Computed values

AlN(10-10) (clean surface), etch step *AlCl + HCl(g) → *AlCl-Cl + H (on 1 N), where Cl is shared with Al (HCl splitting its H-Cl bond; once the site has reacted with 1 HCl), 0.93 nm² cell by r2SCAN+rVV10 → zero-point vibrational energy (ZPVE) correction to the pre-reaction adsorption energy 0.03 eV
unpassivated Ni(111) surface, reaction SiMe3(NMe2) → SiMe3* + NMe2* (dissociative adsorption), 0.83 nm² cell by r2SCAN+rVV10 → zero-point vibrational energy (ZPVE) correction to the adsorption energy of the reactant before it reacts -0.02 eV
ScF3(100) (5-fold-coordinated site), ligand transfer F* + TiCl4 → Cl* + TiFCl3, which hands Cl to a top Sc atom (originally bonded to 5 F; already with 2 Cl in place of as many F), 1.62 nm² cell by r2SCAN+rVV10 → ΔZPE_ads (before reaction) 0.02 eV
fluorinated rutile SnO2(110) surface with F coverage of 9.3 nm⁻², ligand transfer F* + AlCl(CH3)2 → Cl* + AlF(CH3)2, which hands Cl to a top Sn atom (originally bonded to 5 O and 1 F), 1.29 nm² cell by r2SCAN+rVV10 (remark: its electronic state is in doubt; sensitive to the slab's thickness) → ΔZPE_ads (before reaction) -0.03 eV
(110)-oriented germanium in which every top surface atom carries one H atom, etch step (*Ge)(*GeH)2GeH + I(g) → (*Ge)(*GeH)2Ge• + HI(g) (I• taking H), 1.36 nm² cell by r2SCAN+rVV10 (remark: without the halogen atom's spin-orbit coupling) → zero-point vibrational energy (ZPVE) correction to the pre-reaction adsorption energy -0.07 eV, change in zero-point energy from isolated reactants to isolated products -0.06 eV
β-Si3N4(0001) slab with 6.0 NH2 and 6.0 NH surface sites per nm², reaction N-H* + Cu(hfac)(vtms) → N-Cu(vtms)* + Hhfac (first ligand exchange; vtms = vinyltrimethylsilane), 1.50 nm² cell by r2SCAN+rVV10 → ΔZPE of adsorption prior to reaction -0.01 eV, zero-point vibrational energy (ZPVE) correction to the energy of reaction, from separated reactants to separated products -0.02 eV
F-terminated m-ZrO2(-111) (18.0 F nm⁻²), ligand transfer F* + SiBr4 → Br* + SiFBr3, which hands Br to a top Zr atom (originally bonded to 5 F and 3 O), 1.33 nm² cell by r2SCAN+rVV10 (remark: the starting site has a lower form; the surface is metastable, as it has a lower form) → ΔZPE_ads (before reaction) 0.01 eV
Si0.5Ge0.5(100)(2×1) with two Cl per dimer (one on each atom), etch step H(g) → H (on the site's neighbour Si), with none of the surface's bonds parted (the first reaction of H• near the Si-Si back bond of (*Si)2SiCl2; once the site has reacted with 1 Cl2), near the site: one Si that starts bonded to Si at 2.33, Si at 2.35, Si at 2.35 and Ge at 2.41 Å, 1.22 nm² cell by r2SCAN+rVV10 (remark: includes the strain of a crowded layer; one random arrangement of the alloy) → zero-point vibrational energy (ZPVE) correction to the pre-reaction adsorption energy 0.03 eV, zero-point energy correction to the reaction energy relative to the separated reactants 0.15 eV
bare anatase TiO2(101), reaction Ti(OiPr)4 → Ti(OiPr)3* + OiPr* (dissociative adsorption), 1.16 nm² cell by r2SCAN+rVV10 → zero-point vibrational energy (ZPVE) correction to the adsorption energy of the reactant before it reacts 0.00 eV, ZPE correction to the reaction energy, separated reactants → product -0.01 eV
H-passivated InP(001) with a 2×2 reconstruction, reaction GaCl3(g) + H* → GaCl2* + HCl(g) (exchange with a surface group; the molecule's Cl atom bonds to the surface group's H atom, and the rest of the molecule stays on the surface) at a surface P atom, one H on each dimer, 1.39 nm² cell by r2SCAN+rVV10 → zero-point vibrational energy (ZPVE) correction to the adsorption energy of the reactant before it reacts 0.01 eV, zero-point correction to ΔE_rxn, from the separated reactants to the separated products -0.06 eV
ZnF2(110), ligand transfer F* + CCl4 → Cl* + CFCl3, which hands Cl to a top Zn atom (originally bonded to 5 F), 1.65 nm² cell by r2SCAN+rVV10 → ΔZPE_ads (before reaction) 0 eV, change in zero-point energy from the separated reactants to the separated products 0.02 eV
adsorbate-free 4H-SiC(11-20), etch step CHF3(g) → CF2 (on 1 C and 1 Si) + F (on 1 Si) + H (on 1 C) (CHF3 breaking its C-F bond), 1.07 nm² cell by r2SCAN+rVV10 → ΔZPE_ads (before reaction) 0.01 eV, ZPE correction to the reaction energy (separated reactants → product) -0.02 eV